LAK predicts that Pd2Pt2SiGe3 (Pm) has a density of states within about 0.4 eV of the Fermi level of 0.249 states/eV per atom.

PET-MAD-S 1.6 (machine-learned potential) gives WMoC (P21/c) a bulk modulus of 296 GPa.

PET-OMat-S (machine-learned potential) gives a neutral Zr vacancy defect (VZr) (4-fold site) in Zr₃GeO₈ (No. 121) (24-atom simulation cell, with respect to the elemental phases) a formation energy of 16.08 eV.

GGA-PBE predicts that CoNiSi₂ (No. 26) (remark: doubtful: it includes the strain energy of another functional's geometry) has a formation energy of -0.51 eV/atom.

GGA-PBEsol gives a neutral N vacancy (next to 3 Si) in Zr3Si3N8 (R3) (28-atom cell, from the pure elements) a formation energy of 4.65 eV.

GGA-PBEsol predicts that MgFeF₄ (No. 65) has a largest spin moment on one atom of 3.668 μB.

r2SCAN+D3(BJ) predicts that a nanosheet of WSSe (No. 164) (layer number N = 1) has a cleavage energy of 0.46 J/m2.

r²SCAN predicts that ordered Hf₀.₅Ti₀.₅Si (No. 11) has a density of states within about 0.2 eV of the Fermi level of 0.249 states/eV per atom.